transition-state theory on rev-vdW-DF2//r2SCAN+rVV10 (no better than guessing on published processes) predicts that the initial uptake of MoOCl4 with no inhibitor on Si(100)-(2×1), with one NH2 and one H on each dimer, and every NH2 on the same side of the row versus amorphous SiO2 with 4.1 OH per nm² (gas-phase precursor at a pressure of 10 Pa) (remark: this method missed its lab check on sticking probabilities; first steps on ideal surfaces, not a film's selectivity; one patch of a glass that a learned potential made; the slab has a lower form; this approach missed its lab check on selectivity) has a log10 rate ratio for precursor uptake on nitrided Si versus SiO<sub>2</sub> (nitrided Si over SiO<sub>2</sub>) at 250 °C of 2.2, a log10 rate ratio for precursor uptake on nitrided Si versus SiO<sub>2</sub> (nitrided Si over SiO<sub>2</sub>) at 400 °C of 2.1 and a log10 rate ratio for precursor uptake on nitrided Si versus SiO<sub>2</sub> (nitrided Si over SiO<sub>2</sub>) at 550 °C of 1.7.